[HSE06] Mo4TeSe2S5, free-standing 2D crystal: E_mix (reference: Mo2SeS3 and Mo2Te3Se sheets of the same type) = -0.110 meV/atom
[SCAN] Mo2Te2SeS, free-standing 2D crystal: E_mix (reference: Mo2SeS3 and Mo2Te3Se sheets of the same type) = 6.023 meV/atom